With r2SCAN+rVV10 shifted to the HSE06 gap, we obtain for C₁₁H₁₃Cl₂N₃O₈ (P2₁, No. 4) an E_onset (direct absorption, α = 1/μm) of 3.76 eV, a calculated onset energy in excess of the band gap E_g of 0.12 eV, an E_onset (direct absorption, α = 10/μm) of 4.27 eV, a direct absorption coefficient at 589 nm of 0.00 per μm and a photovoltaic efficiency limit of a 0.5 μm film from direct optical transitions of 0.3 %.